First-principles data

- AlBN2 (space group P-4m2): r2SCAN meta-GGA volume 8.1 Å³/atom
- SrZn2As2 (space group P-3m1), Si substituting for As, 1 in 12: DFT-LDA (remark: doubtful: it includes the strain energy of another functional's geometry) substitution energy 1.53 eV
- InAlN2 (space group P3m1), (11-20) surface, 6.6 Å film: HSE06@PBE ionization potential 6.20 eV
- PdSi<sub>2</sub>Ti (space group P2<sub>1</sub>/m, no. 11): DFT (PBE) lowest optical phonon at the zone centre (negative if imaginary) 88.31 cm⁻¹
- alpha-quartz SiO2 (space group P3221), Ag substituting for Si, 1 in 9: DFT (PBE) net spin moment of the cell 1 μB, largest spin moment on one atom 0.165 μB
- AsSbSe<sub>2</sub>Te (space group R3m, no. 160), two-dimensional structure, number of layers: 2: PBE+D3(BJ) (remark: doubtful) ionization potential 5.20 eV
- AlCo(11-20) surface (space group R-3m, no. 166), 5.4 Å thick layer: DFT (PBEsol) magnetic moment 0.37 μB/atom
- ordered Hf<sub>0.75</sub>Zr<sub>0.25</sub>Se<sub>2</sub>, two-dimensional structure: DFT (PBEsol) ionization potential 5.48 eV
- AlIn<sub>4</sub>N<sub>8</sub>ScY<sub>2</sub> (space group P3m1, no. 156): DFT (PBEsol) (remark: doubtful: the cell and its end members may not have kept one structure) energy of mixing from In2YAlN4 and In2YScN4 in the P3m1 structure 4.340 meV/atom
- In<sub>2</sub>Ru (space group Fddd, no. 70), neutral vacancy on the In sublattice (V<sub>In</sub>), supercell size: 24 atoms: DFT (PBEsol) mean outward shift of the defect site's first shell of neighbours -0.067 Å, largest shift of a host atom 0.722 Å
- CoFeNi (space group I4mm, no. 107): EAM (force field) (remark: without LO-TO splitting) highest zone-center phonon 263 cm-1
- Al<sub>2</sub>As<sub>3</sub>In<sub>4</sub>P<sub>3</sub> (space group Cm, no. 8): TPSS hole mass (harmonic mean over directions) 0.142 m_e